DFT results

crystal, case, functional, remark, E_ads before reaction (negative = bound) [eV], "lowest reaction energy found among the sites, separated reactants to separated products [eV]"
Si(111):H with one H per top Si, "etch step (*Si)SiF3 + HCl(g) → *SiH + SiClF3(g) (HCl breaking the last Si-Si back bond; once the site has reacted with 2 HF), 1.15 nm² cell", RPBE//r2SCAN+rVV10, not checked against measurements, 0.00, -1.52